[r2SCAN] Sn₃Ge₂ (Cm), sheared by +1.2% between the [100] and [010] axes: D(E) averaged from about 0.2 eV below to about 0.2 eV above EF = 0.396 states/eV per atom, strain energy = 0.432 meV atom⁻¹, shearing stress = 0.425 GPa
[LAK] Cs₂ScI₅ (P4/mmm) (remark: doubtful): mh* (harmonic average over directions) = 0.893 m_e
[MACE-MPA-0 (machine-learned potential)] Cd2Zn2SeTe3 (P3m1) (remark: without LO-TO splitting): highest phonon wavenumber at q = 0 (without LO–TO splitting) = 181 cm^-1
[PBEsol] MgSiO₃ (P2₁/c), (100) biaxial strain, ε = +2%: conduction-band effective mass = 0.42 m_e
[PBEsol] InAlPSb (P3m1): formation energy = -0.12 eV per atom
[PET-OMAD-S (machine-learned potential)] Sc₄Sb₂PTe (P4/mmm): compression modulus = 78 GPa
[PBEsol] Sb2Ga2PAs3 (F-43m): mean atomic volume = 27.2 Å³ per atom
[r2SCAN] Cu₂ZnSnS₃Se (Cc), +3% equibiaxial strain in (001), other strain components zero: calculated bandgap energy = 0.00 eV
[PBEsol] YNiMn (Pmma): mean atomic volume = 16.9 Å³ per atom
[r2SCAN] RhAl (P2₁3), using the PtAl cell parameters: calculated bandgap energy = 0.00 eV
[SevenNet-l3i5 (machine-learned potential)] CrCu₄ (I4/m): mean atomic volume = 12.3 Å³ per atom
[r2SCANh] MgB4 (Pnma): calculated bandgap energy = 0.81 eV